First-principles data

- tin oxide SnO, neutral Sn vacancy in a sheet, supercell of 36 atoms, under oxygen-rich conditions: PBE+D3(BJ) (remark: doubtful: it includes the strain energy of another functional's geometry) formation enthalpy 1.3 eV
- rhombohedral cadmium nickel selenide CdNiSe2 (R3m): PET-OMat-S (machine-learned potential) lowest zone-center optical phonon frequency (negative if imaginary) 45.06 cm-1
- rhombohedral Al2CS (R3m), (11-20) surface, thickness t = 6.9 Å: PBE+D2 (remark: doubtful: it includes the strain energy of another functional's geometry) surface formation energy 1.4 J m⁻²
- orthorhombic platinum nickel silicide PtNiSi2 (Pmn21), Zn substituting for Ni, substitution level 1/8: LDA lattice constant a 3.503 angstrom, b 5.311 angstrom, lattice constant c 5.753 angstrom, average distance from the dopant site to its 10 nearest neighbors 2.630 angstrom, change in average atomic volume 1.577 %